We ran r²SCAN on Au7Ge (space group Fm-3m) and found that its number of 5d electrons per gold atom in filled states is 9.7, its normalized first moment of the occupied Au 5d projected density of states about E_F is -4.44 eV, its number of 4s electrons per germanium atom in filled states is 1.8, its normalized first moment of the occupied Ge 4s projected density of states about E_F is -8.16 eV, its number of 4p electrons per germanium atom in filled states is 2.8 and its normalized first moment of the occupied Ge 4p projected density of states about E_F is -4.21 eV.
When Sc3InP (space group Pm-3m, No. 221) is calculated with r²SCAN, the number of 3d electrons per scandium atom in filled states is 1.9, the normalized first moment of the occupied Sc 3d projected density of states about E_F is -1.94 eV, the number of 5s electrons per indium atom in filled states is 1.4, the normalized first moment of the occupied In 5s projected density of states about E_F is -5.39 eV, the number of 5p electrons per indium atom in filled states is 2.8 and the normalized first moment of the occupied In 5p projected density of states about E_F is -1.45 eV.
We ran r²SCAN on LaRu2SbN (space group Cmcm) and found that its number of 5s electrons per antimony atom in filled states is 1.4, its normalized first moment of the occupied Sb 5s projected density of states about E_F is -10.64 eV, its number of 5p electrons per antimony atom in filled states is 3.2, its normalized first moment of the occupied Sb 5p projected density of states about E_F is -4.31 eV, its number of 2p electrons per nitrogen atom in filled states is 3.8 and its normalized first moment of the occupied N 2p projected density of states about E_F is -5.82 eV.
When MgB2S4 (space group P2_1/c, No. 14) is calculated with r²SCAN, the number of 2p electrons per boron atom in filled states is 2.3, the number of 3p electrons per sulfur atom in filled states is 4.6 and the S 3p-band center vs. VBM (occupied states) is -3.00 eV.